Q: What does r2SCAN+rVV10 give for the (331) face of cubic LiMgPdGa (space group F-43m) (remark: perhaps lowered by a distortion)?
A: The surface energy per unit area is 0.99 J m-2.

Task: estimate the DFT (r2SCAN) result for rock-salt RhH.
Answer: atomic volume 8.1 Å^3/atom